Calculated properties

We ran r2SCAN meta-GGA on ScGa2AlN4 [I-4] and found that its hole effective mass mh* harmonically averaged over directions is 2.652 mₑ. When Pd6Au2Mg3Cd [I4mm] (cell parameters taken from Pd6Au2Zn3Cd) is calculated with r2SCAN meta-GGA, the lowest zone-center optical phonon frequency (negative if imaginary) is 80.49 cm^-1.